Calculated properties

Formula, Space group, Method, Result
La₃AlSn₃, C2/m, r2SCAN, crystal density 6.40 g/cm³; decomposition energy (negative if stable) 28 meV atom⁻¹; cohesive energy per atom 4.39 eV/atom; density of states at the Fermi energy 0.70 per eV per atom
Ti₅Sb, Cmmm, r2SCAN, total magnetic moment per atom 0.00 μ_B/atom
Ba4VN4, P-1, r2SCANh, computed minimum direct band gap 0.58 eV; computed Eg^SOC 0.49 eV; crystal density 5.33 g/cm³; decomposition energy (negative if stable) 27 meV atom⁻¹
FeZn, P4/mmm, r2SCAN, elastic shear modulus 56 GPa; Young's modulus 147 GPa